With SevenNet-l3i5 (machine-learned potential), we obtain for NiAuCu2Sn4 in P3m1 a bulk elastic modulus of 82 GPa.